rev-vdW-DF2 run on Ge2SbScSe5 [P3m1, #156], two-dimensional crystal, 1L finished: mean distance to the nearest neighbour = 2.760 Å, height between the outermost atoms = 13.13 Å, lattice constant a = 3.966 Å
DFT (PBEsol) run on Ta2GaC, (10-10) film, about 8 Å thick (on the ordered crystal's own axes), with Mg for the outermost Ga finished: mean distance to the nearest neighbour = 2.304 Å, height between the outermost atoms = 7.677 Å, distance from a replaced site to the nearest atom of the rest of the film = 2.929 Å
DFT (PBE) run on Zn2SeTe [R3m], (11-20) surface, 6.3 Å film finished: mean distance to the nearest neighbour = 2.486 Å, distance between the film's outermost nuclei = 4.742 Å, shortest distance between two atoms = 2.414 Å
DFT (LDA) run on argutite (germanium dioxide), (100) slab, 8.8 Å slab finished: mean distance to the nearest neighbour = 1.847 Å, distance between the film's outermost nuclei = 8.528 Å, shortest distance between two atoms = 1.817 Å
DFT (PBE) run on Zn3Sc(0001) surface [P6_3/mmc, #194], 4.4 Å slab finished: mean distance to the nearest neighbour = 2.705 Å, distance between the film's outermost nuclei = 2.582 Å, shortest distance between two atoms = 2.671 Å
DFT (PBE) run on CsCl-type cobalt aluminide(110) surface, 18.1 Å slab finished: mean distance to the nearest neighbour = 2.445 Å, distance between the film's outermost nuclei = 16.36 Å, shortest distance between two atoms = 2.394 Å
DFT (PBE) run on Mg3SSe2(11-20) surface [P3m1, #156], 8.3 Å slab finished: mean distance to the nearest neighbour = 2.470 Å, distance between the film's outermost nuclei = 6.710 Å, shortest distance between two atoms = 2.374 Å
DFT (PBE) run on Cd2V2O7 [C2/m], (110) surface, 5.5 Å film finished: mean distance to the nearest neighbour = 1.808 Å, distance between the film's outermost nuclei = 4.386 Å, shortest distance between two atoms = 1.702 Å
DFT (PBEsol) run on CoPtGeSi [P21], (001) surface, 5.5 Å film finished: mean distance to the nearest neighbour = 2.368 Å, distance between the film's outermost nuclei = 3.486 Å, shortest distance between two atoms = 2.363 Å
DFT (PBEsol) run on Ni4GeSi, (010) thin film, approximately 10 Å thick, indexed in the ordered unit cell, with Sn on the outermost Ge sites finished: mean distance to the nearest neighbour = 2.321 Å, height between the outermost atoms = 10.03 Å, distance from a replaced site to the nearest atom of the rest of the film = 2.537 Å
DFT (PBEsol) run on Mo5Nb(010) surface [Cmmm, #65], 4.5 Å slab finished: mean distance to the nearest neighbour = 2.535 Å, distance between the film's outermost nuclei = 2.423 Å, shortest distance between two atoms = 2.473 Å
DFT (LDA) run on ZnMgO2(11-20) surface [R3m, #160], 6.4 Å slab finished: mean distance to the nearest neighbour = 1.884 Å, distance between the film's outermost nuclei = 4.807 Å, shortest distance between two atoms = 1.834 Å
DFT (PBE) run on rutile-type tungsten dioxide(001) surface, 5.4 Å slab finished: mean distance to the nearest neighbour = 1.917 Å, distance between the film's outermost nuclei = 3.935 Å, shortest distance between two atoms = 1.896 Å
DFT (PBE) run on Hf3CoPd2Ge3 [Amm2], (010) surface, 17.7 Å film finished: mean distance to the nearest neighbour = 2.586 Å, distance between the film's outermost nuclei = 16.15 Å, shortest distance between two atoms = 2.420 Å
DFT (PBEsol) run on MgAgAs-type PbAuY(110) surface, 9.5 Å slab finished: mean distance to the nearest neighbour = 2.866 Å, distance between the film's outermost nuclei = 7.743 Å, shortest distance between two atoms = 2.785 Å
DFT (PBEsol) run on Ge2SiC(11-20) surface [P3m1, #156], 5.3 Å slab finished: mean distance to the nearest neighbour = 2.071 Å, distance between the film's outermost nuclei = 4.822 Å, shortest distance between two atoms = 1.624 Å